Calculated properties

| formula | space group | theory | remark | result |
|---|---|---|---|---|
| Mg2Zn7 | R-3m | r²SCAN | - | CIELAB lightness 89; CIE a* 0.00; CIE b* -3; chroma in the CIE L*a*b* colour space 3 |
| NaSm3Ti2Sb2O14 | C2/m | r2SCAN shifted to the HSE06 gap | - | index of refraction along a at a wavelength of 589 nm 2.06; index of refraction for b-polarized light (589 nm) 2.07; refractive index at 589 nm normal to the ab plane 2.13 |
| barium aluminum borate difluoride | P-62c | r2SCAN shifted to the HSE06 gap | - | n(E ⊥ c) at 589 nm 1.64; RI at 589 nm (along c) 1.61 |
| Mg15Zn | P-6m2 | r²SCAN | - | B0 41 GPa |
| Sr3LaPt8 | R3m | r²SCAN | - | shear modulus μ 54.1 GPa; Young's modulus (Y) 143 GPa; Poisson ratio 0.32; density 13.6 g/cm^3; bulk modulus (K) 136 GPa; universal anisotropy 0.20 |
| NbCoNiRh | Pmmm | r²SCAN | - | Nb 4d partial density of states at the Fermi level per eV per Nb atom 0.15; Co 3d partial density of states at the Fermi level per eV per Co atom 0.53; Ni 3d partial density of states at the Fermi level per eV per Ni atom 0.24; Rh 4d partial density of states at the Fermi level per eV per Rh atom 0.21 |
| CaY2Mg5 | I4/mmm | r²SCAN | - | ⟨μ_spin(Y)⟩ including induced moments 0.42 Bohr magnetons |
| Y3BiTe2 | Immm | r2SCAN+rVV10 | - | g(EF) 0.47 per eV per atom |
| calcium chromate(VI) | Cmcm | r²SCAN | - | electron effective mass m* 4.90 m₀ |
| TiFe4Ga3 | Pmmm | r²SCAN | - | enthalpy of formation -0.1 eV atom⁻¹ |
| Na2DyWO4(PO4) | Ibca | r²SCAN | 4f levels left out | E_hull 24 meV/atom; density 4.90 g/cm^3; E_form (SOC) -2.760 eV atom⁻¹ |
| YIn2AlSe6 | C2/c | r2SCAN+rVV10 | - | per-atom electron population of the occupied Y(4d) states 1.6; per-atom electron population of the occupied In(5s) states 1.0; occupied In 5s band centre relative to the VBM -5.85 eV; per-atom electron population of the occupied In(5p) states 1.5; per-atom electron population of the occupied Al(3p) states 1.7; per-atom electron population of the occupied Se(4p) states 4.6 |